InGaZnO4 (amorphous, low density, 5.24 g/cm³), Ga atom (bonded to 4 O at 1.82 to 1.88 Å) (the higher in coupling of 2 such), pristine, quenched model 5 / LAK on r2SCAN geometries (remark: such values missed their lab check; a learned potential made the glass) / ⁷¹Ga QCC (C_Q): 13.5 MHz
monoclinic HfO2 (space group P21/c), S on O's site, on the O site with 3 Hf neighbours at a mean 2.08 Å, net spin 0 μB at charge +8 and 1 μB at charge +7 / HSE (remark: it has rearranged away from the named sites; the same atoms are lower as another defect; one charge is never the lowest (negative U); an unsure charge correction; such energies were too low in their lab check) / vertical photoluminescence energy for electron capture at charge +8: 1.70 eV
gaseous AsFCl, name: chlorofluoroarsenic / r2SCAN-D4//ωB97X-D3(BJ) (remark: not checked against measurements) / ionization energy without geometry relaxation: 8.98 eV / adiabatic ionisation energy: 8.87 eV / vertical electron affinity EA_v: 1.10 eV / adiabatic electron affinity Eea: 1.33 eV / first VDE of the corresponding monoanion: 1.48 eV
AlH2(N(CH3)2) adsorbed on Al-terminated θ-CuAl2(001) / RPBE//rev-vdW-DF2 (remark: the same calculation in rev-vdW-DF2 missed its lab check; some starts fell apart, so it may be short-lived) / adsorption energy, with more negative values meaning stronger binding: -1.42 eV / formation energy (reference phases: Al(s), CH4(g), NH3(g), H2(g)): 1.34 eV
single Al atom on unsupported pristine trigonal-prismatic (1H) monolayer MoS2 at 4% equibiaxial tensile strain / HSE06+rVV10 on r2SCAN+rVV10 geometries (remark: the same calculation in r2SCAN+rVV10 missed its lab check) / Eb at the lowest-energy site, relative to the free atom (positive = bound): 2.37 eV / penetration transition-state energy vs. free atom: -0.69 eV
α-cristobalite SiO2(101) surface with 4.9 single silanol groups per nm², Hf atom (in C12H29HfN3; bonded to 3 N, and to 2 O of the surface) of the adsorbed product of the step O-Hf(NEt2)3* + H → O-Hf(NEt2)2(NEtCHMe)* + H2 (earlier: Hf(NEt2)4 binds at O-H and loses NEt2 as HNEt2), coverage = 0.61/nm2 / r2SCAN on r2SCAN+rVV10 geometries (remark: the product may have lower forms) / Bader charge on Hf in the ground state: 2.44 e / Hf Bader charge (core-hole state, incl. hole charge): 2.39 e / local spin magnetic moment on Hf in the ground state: 0.09 Bohr magnetons / m_spin at the Hf site (core hole present): 0.42 Bohr magnetons / screening electrons gained by the adsorbate with the core hole (Bader count, which overstates charge transfer): 0.22
the gas-phase reaction Rh(acac)3 + NH3 → Rh(NH2)(acac)2 + Hacac, acac: acetylacetonato / PBE0-D3(BJ) (remark: not checked against measurements; the saddle lies below the separated products; a lower saddle may have been missed; the barrier from the reactants' complex may be much higher) / enthalpy of activation at 298 K (one step, relative to separated reactants): 104.1 kJ mol⁻¹ / entropy of the transition state relative to the separated reactants at 298 K and 1 bar, single step: -136 J/(mol K)
CsCl-type CaHg (space group Pm-3m), r²SCAN geometry / GGA-PBEsol / ρ₀λ product (constant mean free path approximation): 10.7 ×10⁻¹⁶ Ω m²
reaction Rh(C2H4)2Cp(g) + 10 O2(g) → Rh(s) + 9 CO2(g) + 9/2 H2(g) + 2 H2O(g) / rev-vdW-DF2 (remark: this method missed its lab check, putting depositions too far uphill) / electronic energy change of the reaction, ΔE: -41.05 eV / reaction free energy ΔG(T = 200 °C, pi = 1 bar for each gas): -43.85 eV / reaction free energy ΔG(T = 300 °C, pi = 1 bar for each gas): -44.33 eV / reaction free energy ΔG(T = 400 °C, pi = 1 bar for each gas): -44.83 eV
a-InGaZnO (In:Ga:Zn = 3:2:1), Ga atom (bonded to 5 O; 3.82 Å from the defect) at an O vacancy (charge +2; the missing O was bonded to 4 In; nearest metals In at 2.4 Å, In at 2.6 Å, In at 2.6 Å, In at 2.7 Å and Ga at 3.8 Å) / HSE06 on r2SCAN geometries (remark: such values missed their lab check; a learned potential made the glass; the sign means little, as η is near 1) / ⁷¹Ga QCC (C_Q): -21.6 MHz
clean Co(0001), reaction [C2H3O2]* + MoCl5 → Cl* + [C2H3O2]MoCl4* at a full inhibitor layer of acetic acid (bound by AcOH → C2H3O2* + ½ H2; 6.8 per nm²), slab cell with a surface area of 1.47 nm² / optB88-vdW//r2SCAN+rVV10 (remark: not checked against measurements; an unconfirmed saddle) / transition-state energy referenced to the reactants at infinite separation: 0.32 eV
isolated slab with 8 metal-atom layers built from bulk ferroelectric Pca21 Hf0.5Zr0.5O2 in the (111) orientation, polar axis: c, ordering: alternate Hf and Zr planes, adsorbates: none / r2SCAN+rVV10 (remark: not checked against measurements) / layer-resolved ECoN, cation layer 7 from the positive (P+) polar surface: 6.6 / layer-resolved ECoN, cation layer 8 from the positive (P+) polar surface: 5.6
Cu_i in amorphous HfAl2O5, cell average, taking the minimum-energy configuration from each cell / HSE06 on r2SCAN geometries (remark: not checked against measurements; a learned potential made the glass; a charge between them is left out, as it didn't stay on the guest) / charge-state transition level (+/-) referenced to the VBM: 4.45 eV
amorphous HfO2 between TiN(001) electrodes with 5.2 more O per nm², Ti atom (bonded to 5 N at 1.99 to 2.25 Å and 1 O at 2.06 Å; bonded to the added N; in the electrode's outer plane) at interstitial N (1.2 Å outside the electrode's outer plane) in a stack / r²SCAN (remark: one small model of the interface; the stack has a lower, rebuilt form; includes a wider rearrangement of the stack) / Bader charge on Ti in the ground state: 2.01 e
OH-terminated a-WO3 (4.1 OH/nm²) as a model for tungsten native oxide, reaction O-H* + MoO2Cl2 → O-MoOCl2(OH)*, 1.46 nm² slab cell, gas phase at 10 Pa / transition-state theory on optB88-vdW//r2SCAN+rVV10 (remark: r2SCAN+rVV10 missed its lab check on sticking probabilities; one patch of a glass that a learned potential made; with estimated vibrations) / decadic logarithm of the rate coefficient in s⁻¹ for reaction out of the adsorbed state at 250 °C: 10.2
Al adatom on the Al/Ru-terminated (110) surface of Os2Al3-type Ru2Al3, unreconstructed surface / RPBE + transition-state theory with r2SCAN vibrations (remark: the same calculation in r2SCAN missed its lab check on pure metals' adatoms; this ideal face wouldn't be stable in equilibrium; uses lower magnetic states in which it wasn't relaxed) / log10 of the defect diffusivity along [-110] in cm²/s at 300 °C: -10.6
P at the Ir/TaN coincidence phase boundary, (111) plane of Ir against the Ta-terminated (0001) plane of WC-type TaN, substitutional solute on the Ir sublattice at 3.4 Å from the interfacial plane, 1.02 nm² per solute, 16:13 supercell matching, rotation 13.9°, in-plane strain in TaN of 2.7% and 2.7% / r²SCAN (remark: not checked against measurements; an idealized interface, with no sites tried inside the TaN) / solute binding energy relative to a substitutional site in bulk Ir, negative if bound: -0.50 eV
hydroxylated monoclinic ZrO2(-111), with 2.3 terminal OH, 2.3 bridging OH and 2.3 H2O per nm², etch step *Zr + *OH + HF(g) → *Zr-F + H2O(g) (HF turning OH into H2O), 1.33 nm² slab model / rev-vdW-DF2//r2SCAN+rVV10 (remark: not checked against measurements; a better way to the gas may need less) / desorption energy of the gas-phase product: 1.05 eV
a-Al2O3 (7.2 OH/nm²), GeCl4 adsorbed, 1.11 nm² slab cell, gas phase at 10 Pa / transition-state theory on ωB97M-V//r2SCAN+rVV10 (remark: not checked against measurements; includes a surface proton's move; one patch of a glass that a learned potential made; the slab has a lower form) / log10 θeq of the intact molecule at 250 °C, neglecting reactions: -5.1
F on O's site in amorphous In-Ga-Zn oxide (In:Ga:Zn = 1:3:2), at an O site originally bonded to Ga at 1.86 Å, Ga at 1.89 Å, In at 2.19 Å, Fermi level at the conduction band minimum, against ½F2 and ½O2 / HSE (remark: a learned potential made the glass; not checked against measurements; one site in one model; includes a lasting rearrangement of the glass) / formation energy in charge state -1: 0.27 eV
reaction Mo(N(CH3)2)* → Mo(CH3NCH2)* + H* on Si-terminated hexagonal MoSi2(10-11) / r2SCAN+rVV10//rev-vdW-DF2 (remark: this method puts whole depositions too far uphill) / reaction energy with each species adsorbed separately: 0.03 eV
bixbyite In2O3 (space group Ia-3), Ga on In's site next to a vacancy of O, charge +2, on the In site with 6 O at 2.13 to 2.23 Å / r²SCAN (remark: such values missed their lab check) / initial-state O 1s core-level binding-energy shift relative to the perfect crystal, averaged over 2 atoms 3.4 Å from the defect center: 0.79 eV / initial-state O 1s core-level binding energy shift relative to the pristine crystal for an atom 3.8 Å from the defect center: 0.92 eV / initial-state O 1s core-level binding-energy shift relative to the perfect crystal, averaged over 2 atoms 4.3 Å from the defect center: 0.70 eV
(0001) facet of LaF3, ligand transfer F* + SiCl4 → Cl* + SiFCl3, which hands Cl to a top La atom (originally bonded to 9 F), A = 1.33 nm² per surface cell / r2SCAN+rVV10 (remark: this method missed its lab check on barriers; other bonds change too) / reaction barrier with respect to the adsorbed reactant: 0.37 eV / energy of the TS referenced to the separated reactants: -0.26 eV / barrier for the reverse step, starting from the adsorbed products: 1.09 eV / effective barrier including desorption, defined as the largest rise from any state to a later state: 0.65 eV
4H-SiC (space group P63mc), Ge on Si's site, on the 2b site with 4 C neighbours at a mean 1.89 Å, in the growth that favours it most, with chemical potentials relative to the elements of 0 eV for Ge and -0.59 eV for Si / r2SCAN with HSE06 band edges (remark: not checked against measurements) / E_f(q = 0, EF = E_VBM): 0.80 eV / midgap formation energy: 0.80 eV
low-k OSG Si-O scission by HF2⁻(aq) with NH4⁺(aq) (cluster model Si(CH3)3-OSiH3), explicit solvation by 3 extra waters, 1 molar etchant in preassociated form, direct channel, not via an adduct / ωB97M-V/SMD//B3LYP-D4 (remark: this method missed its lab check) / free energy of activation ΔG_act (25 °C, max. rise from reactants or any prior minimum): 73.5 kJ mol⁻¹ / log10 of the Eyring rate constant per bond (s⁻¹) at 25 °C and 1 M preassociated etchant: -0.1
clean Mo(110), Mo(CO)6 adsorbed on a full inhibitor layer of aniline (bound by aniline → C6H6N* + ½ H2; 2.6 per nm²), 1.54 nm² slab cell, gas phase at 10 Pa / transition-state theory on rev-vdW-DF2//r2SCAN+rVV10 (remark: not checked against measurements; with estimated vibrations) / log10 θeq of the intact molecule at 250 °C, neglecting reactions: -9.3
hexagonal gallium nitride, arsenic–vacancy complex (As_{N}–Vac_{Ga}), ground-state configuration in each charge state / HSE (remark: not checked against measurements) / ΔEf (q = -2, EF = E_VBM) at a hydrostatic volume change ΔV/V0 = -1.5%: 166 meV / ΔEf (q = -2, EF = E_VBM) at a hydrostatic volume change ΔV/V0 = +1.5%: -181 meV / change in defect formation energy at -2% biaxial strain in the (001) plane for charge state -2, with the Fermi level at the VBM: 36 meV / change in defect formation energy at +2% biaxial strain in the (001) plane for charge state -2, with the Fermi level at the VBM: -480 meV / change in defect formation energy at -1% strain under uniaxial stress along [100] for charge state -2, most favorable orientation, Fermi level at the VBM: -95 meV / change in defect formation energy at +1% strain under uniaxial stress along [100] for charge state -2, most favorable orientation, Fermi level at the VBM: -160 meV
gaseous MoCp(NH2), name: amido(cyclopentadienyl)molybdenum / B2GP-PLYP-D3(BJ)//ωB97X-D3(BJ) (remark: the singlet is spin-contaminated, so the true gap is probably about twice this) / ΔE(triplet → singlet) excluding zero-point energy: 0.23 eV
interstitial C at the Σ7 (321)[-111] symmetric tilt grain boundary in CsCl-type NiAl, GB solute coverage = 1.09 atoms nm⁻² / RPBE (remark: not checked against measurements) / E_seg at the most stable site vs. the same site type in bulk NiAl (negative if bound): -1.46 eV
a-InGaZnO (In:Ga:Zn = 1:4:1), Zn atom (bonded to 4 O; 3.95 Å from the defect) at an O vacancy holding one H (charge -1; as H on metal; the missing O was bonded to 3 Ga; nearest metals Ga at 1.5 Å, Ga at 1.6 Å, Ga at 2.1 Å, Ga at 2.7 Å and Ga at 3.4 Å) / LAK on r2SCAN geometries (remark: such values missed their lab check; a learned potential made the glass; metals trap two of the electrons, and in HSE06 such forms are almost never as stable as charge +1) / QCC C_Q for Zn-67: 25.4 MHz
clean Ir(111), C atom (bonded to H and 2 C; one of 4 alike) of intact adsorbed MgCp2, coverage = 0.98/nm2 / r2SCAN+rVV10 (remark: partly dissociated, with a bond stretched by over 18%) / d_C-H: 1.08 Å / minimum bond distance r_min(C–C): 1.37 Å / longest C–C bond length: 1.47 Å / z − z(top heavy atom of the adsorbate-free surface): 3.0 Å
clean (10-10) surface of AlN, surface Al atom (bonded to 3 N, and to O of the adsorbate; level with the adsorbate-free surface's top heavy atom) beside intact adsorbed acetic acid, coverage = 1.08/nm2 / HSE06 ΔSCF on r2SCAN+rVV10 geometries (remark: its lab check passed, but had no case like this; its calibration, in a metal, may not carry over; at best metastable, as a reacted form is lower) / binding energy Eb of the aluminum 2p3/2 level with respect to the vacuum level of the surface without adsorbates (calibrated to one measured line): 77.97 eV